crystal	system	method	remark	result
reaction Ir(EtCp)(CO)2* → Ir(cyclo[C(CHCH3)CHCHCHCH])(CO)2* + H* on Ir(111) precovered with 5.6 NH per nm²	A = 1.61 nm²	rev-vdW-DF2	this method missed its lab check on clean surfaces' barriers; the layer rearranges into a higher form than its reference, and a lower one may exist; an adsorbate's ring lies on the surface, and has nearly left its metal; the layer has a lower arrangement that the search missed; the search may have missed a lower arrangement of the layer	reaction barrier measured from the adsorbed reactant 0.73 eV
acac-release step BH2OC(CH3)(CHC(CH3)(O))* ⟶ acac* + BH2* at the Rh(211) surface	acac: acetylacetonate	r2SCAN+rVV10//rev-vdW-DF2	the same calculation in rev-vdW-DF2 missed its lab check; a lower, chelated state may have been missed; the slab's lower magnetic state isn't used	reaction barrier measured from the adsorbed reactant 0.91 eV
CH3OH* → CH2OH* + H* on Ru(0001) with 2.9 trimethylenemethane units per nm² preadsorbed	1.02 nm² cell, tmm: trimethylenemethane	r2SCAN+rVV10//rev-vdW-DF2	the same calculation in rev-vdW-DF2 missed its lab check on clean surfaces' barriers	reaction barrier measured from the adsorbed reactant 0.61 eV; reverse activation energy relative to the separately adsorbed products 0.63 eV; apparent activation barrier, referenced to the gas-phase reactant 0.31 eV
reaction AlH3(N(CH3)3)* → AlH3* + N(CH3)3* on Al-terminated RuAl(100) precovered with 7.4 CO per nm²	A = 1.07 nm²	rev-vdW-DF2	this method missed its lab check on clean surfaces' barriers; only an estimate, as no saddle converged	reaction barrier measured from the adsorbed reactant 1.31 eV; apparent activation barrier, referenced to the gas-phase reactant -1.15 eV; transition-state destabilization relative to the clean surface, both energies referenced to the gas (positive = less stable) 0.20 eV
HCOOH(a) → HCOO(a) + H(a) on the Mo(110) surface with a preadsorbed iodine density of 5.3 atoms/nm²	A = 1.12 nm²	optB88-vdW//rev-vdW-DF2	the same calculation in rev-vdW-DF2 missed its lab check on clean surfaces' barriers; the layer rearranges into a higher form than its reference, and a lower one may exist	reaction barrier measured from the adsorbed reactant 0.29 eV; reverse activation energy relative to the separately adsorbed products 1.46 eV; transition-state destabilization relative to the clean surface, both energies referenced to the gas (positive = less stable) 0.51 eV
reaction HfHCp(NH)Cl* → HfCp(NH)Cl* + H* on Hf/N-terminated HfN(100)	-	optB88-vdW//rev-vdW-DF2	the same calculation in rev-vdW-DF2 missed its lab check	reaction barrier measured from the adsorbed reactant 0.73 eV
reaction Al(Cp)* → Al* + (Cp)* on Al/Cu-terminated η2-CuAl(001) (axes b < c < a)	-	rev-vdW-DF2	this method missed its lab check; only an estimate, as no saddle converged	reaction barrier measured from the adsorbed reactant 0.06 eV; apparent activation barrier, referenced to the gas-phase reactant -1.24 eV
reaction Zr(CH3NCH2)(N(CH3)2)* → Zr(N(CH3)2)* + CH3NCH2* on Al-terminated D023-ZrAl3(110)	-	rev-vdW-DF2	this method missed its lab check	reaction barrier measured from the adsorbed reactant 1.47 eV
the reaction SiH2I2* → SiHI2* + H* on Si-terminated tetragonal MoSi2(112) precovered with 6.5 Br per nm²	1.24 nm² cell	optB88-vdW//rev-vdW-DF2	the same calculation in rev-vdW-DF2 missed its lab check on clean surfaces' barriers; the surface itself rearranges; the layer has a lower arrangement that the search missed; the layer rearranges into a higher form than its reference, and a lower one may exist	reaction barrier measured from the adsorbed reactant 1.61 eV
reaction NiH(tmeda)Cl* → Ni(tmeda)Cl* + H* on Al-terminated Ni2Al3(10-11)	tmeda: tetramethylethylenediamine	optB88-vdW//rev-vdW-DF2	the same calculation in rev-vdW-DF2 missed its lab check	reaction barrier measured from the adsorbed reactant 0.49 eV
the reaction CH3C(CH3)NCCH3* → CH3C(CH2)NCCH3* + H* on Al/Cu-terminated θ-CuAl2(101)	-	optB88-vdW//rev-vdW-DF2	the same calculation in rev-vdW-DF2 missed its lab check	reaction barrier measured from the adsorbed reactant 0.93 eV
the reaction TaCp2* → Ta(cyclo[CCHCHCHCH])(Cp)* + H* on N-terminated ε-TaN(10-11)	-	rev-vdW-DF2	this method missed its lab check; the barrier may be too low, as DFT didn't follow the whole path; the barrier may be far too high, as the path may not begin at the reactant's lowest pose	reaction barrier measured from the adsorbed reactant 0.57 eV
dissociation of adsorbed SiF2I2 into adsorbed SiF2I and I on the Co/Si-terminated CoSi2(110) surface	-	RPBE//rev-vdW-DF2	the reactant is unbound in this method, so this means little	reaction barrier measured from the adsorbed reactant 0.23 eV
reaction Ti(CH3)2Cp2* → Ti(CH2)(CH3)Cp2* + H* on Si/Ti-terminated C54-TiSi2(131) (axes a < b < c)	-	optB88-vdW//rev-vdW-DF2	the same calculation in rev-vdW-DF2 missed its lab check; the barrier may be too low, as DFT didn't follow the whole path	reaction barrier measured from the adsorbed reactant 0.81 eV; apparent activation barrier, referenced to the gas-phase reactant -1.14 eV
cleavage of one Al–Cl bond in adsorbed Al(N(CH3)2)Cl2 to give adsorbed Al(N(CH3)2)Cl and Cl on Al-terminated NiAl(100)	-	r2SCAN+rVV10//rev-vdW-DF2	the same calculation in rev-vdW-DF2 missed its lab check	reaction barrier measured from the adsorbed reactant 0.31 eV; apparent activation barrier, referenced to the gas-phase reactant -2.97 eV
surface reaction SiF2N(CH3)2(a) → SiFN(CH3)2(a) + F(a) on the Si termination of HfSi(210) (unit cell axes b < c < a)	-	optB88-vdW//rev-vdW-DF2	the same calculation in rev-vdW-DF2 missed its lab check	reaction barrier measured from the adsorbed reactant 0.27 eV